Calculated properties

r²SCAN+rVV10 run on porous carbon-doped oxide (SiCOH) with a methyl-to-silicon ratio of 2:3 (Si27C18O45H54 supercell), reaction Si-O + H2O → Si-OH + H-O of one molecule with one Si-O bond, pre-reactive complex, one typical scissile bond (1.63 Å), attack at Si bearing 3 O and 1 C, leaving-group O attached to 2 Si, angle at O of 134° (remark: the glass is a bond-switching model) finished: Bader atomic charge Q of the attacked silicon centre = 3.15 e, QTAIM charge of the leaving O atom = -1.64 e, Bader charge on the O atom of the molecule = -1.26 e, net atomic charge of the transferred H from Bader analysis = 0.62 e
r²SCAN+rVV10 run on a-SiCN:H with 39 at.% H (modeled as Si36N22C28H54), reaction Si-H + H2 → Si-H + H2 of one molecule with one Si-H bond, at one 1.5 Å bond picked as typical, with the attacked Si bonded to 1 H, 1 N and 2 C, and the leaving H to 1 Si, at the transition state (remark: the glass is a bond-switching model; other bonds change too) finished: Bader atomic charge Q of the attacked silicon centre = 2.87 e, QTAIM charge of the leaving H atom = -0.39 e, Bader effective charge of the attacking H atom from the molecule = -0.46 e, net atomic charge of the transferred H from Bader analysis = 0.07 e